Bi6AgPt (R-3, No. 148); r2SCAN; volume: 29.3 Å³ per atom
Al2Cu8AgPt (P1, No. 1), In replacing Ag (InAg), 1 in 4; r2SCAN; lattice constant a: 3.666 Å; lattice constant b: 3.763 Å; lattice constant c: 11.41 Å; mean distance from the doped site to its 12 nearest neighbours: 2.717 Å; change in volume per atom: 0.761 %